Simulation summary

formula  symmetry  system  method  formation energy [eV atom⁻¹]
MgAlNbWN4  P3m1  -  DFT (r2SCAN)  -1.16
K2AgHgAsSe  P-3m1  -  r²SCAN+rVV10  -0.63
MnFeCo2Al3  I4mm  -  DFT (r2SCAN)  -0.35
GaAl2MoTe6  C2  -  r²SCAN+rVV10  -0.34
SrCoMoN3  P2_1  -  r²SCAN+rVV10  -0.64
SrBi2NiSe5  P4/mbm  -  DFT (r2SCAN)  -0.62
CrGe2  P4/mmm  -  DFT (r2SCAN)  0.10
TiMoO4F2  Pc  -  r²SCAN+rVV10  -2.83
CuTa2Se5  Cmcm  spin-unpolarized  r²SCAN+rVV10  -0.74
KMgZnSbTe  Pnma  -  HSE06+D3  -0.67
Mg2Mn3Si  C2  -  DFT (r2SCAN)  -0.10
SrInO2(NO2)  P21/c  -  DFT (r2SCAN)  -1.65
FePtGe2  Pmc2_1  -  DFT (r2SCAN)  -0.20
WNiCu2  Pmmn  -  DFT (r2SCAN)  0.26
Cu5InSe4  Pmc2_1  -  r²SCAN+rVV10  -0.27
Sr2RuO5  Pnma  -  DFT (r2SCAN)  -2.14